DFT results

Within r2SCAN+U+rVV10, Tl2SnVBr6 (P21/c) is found to have a shortest V–Br bond length of 2.65 Å, a shortest Sn–Br bond length of 2.94 Å and a shortest Tl–Br bond length of 3.27 Å.

Mg2Ag2Sn (P4/mbm) was studied in r2SCAN, where its shortest Mg–Ag bond length equals 2.79 Å and its shortest Ag–Sn bond length equals 3.06 Å.

Within r2SCAN+rVV10, Rb4SnGeTe6 (P1) is found to have a shortest Ge–Te bond length of 2.53 Å, a shortest Sn–Te bond length of 2.69 Å and a shortest Rb–Te bond length of 3.62 Å.

Cs3Ce2PuTe6 (C2/m) was studied in r2SCAN+rVV10, where its shortest Pu–Te bond length equals 3.17 Å, its shortest Ce–Te bond length equals 3.21 Å and its shortest Cs–Te bond length equals 3.80 Å.